When Br6 Cl1 Hf2 (P-1) is calculated with vdW-DF-cx, the heat of formation is -1.4 eV/atom.

When C3 Nb2 Pb2 Zr2 (P-3m1) (NM calculation) is calculated with r2SCAN+rVV10, the heat of formation is -0.6 eV/atom.

We ran PBE on Cu2 Pd1 (P-3m1) and found that its heat of formation is -0.1 eV/atom.

We ran r2SCAN+rVV10 on Li2 Mg1 S2 (P-3m1) and found that its heat of formation is -1.6 eV/atom.

We ran r²SCAN on Gd1 In1 Ni1 (P-62m) and found that its heat of formation is -0.5 eV/atom.

When Al1 Ni2 Ti1 (P6_3/mmc) is calculated with r²SCAN, the heat of formation is -0.6 eV/atom.

We ran r2SCAN+rVV10 on Na3 O5 Tc1 (P4/nmm) and found that its heat of formation is -1.7 eV/atom.

When Li2 Ni2 O3 (R-3m) is calculated with r²SCAN, the heat of formation is -1.5 eV/atom.